CoAl3O6 (P2) / r2SCAN / incompressibility 260 GPa
HgBe2Te3 (Pmn2_1) / r²SCAN+rVV10 / incompressibility 53 GPa
MoNiP (P-62m) / r2SCAN / incompressibility 257 GPa
ZnTaO3 (P-1) / r2SCAN / incompressibility 161 GPa
NaZr6Ta3Nb6N12S6 (P-62m) / r2SCAN / incompressibility 102 GPa
CdCN2 (R-3m) / r2SCAN / incompressibility 99 GPa
CuVMo3S8 (P21/c) / r2SCAN / incompressibility 70 GPa
Pd11Ag24Te (Cm) / r2SCAN / incompressibility 120 GPa
ErSc4SbAs4 (I4/m) / r2SCAN / incompressibility 84 GPa
Fe2Ga (P6_222) / r2SCAN / incompressibility 157 GPa
Ta4Mo3PtC2N4 (P-6m2) / PBEsol / incompressibility 341 GPa
FeTi2O5 (Cmcm) / r2SCAN / incompressibility 189 GPa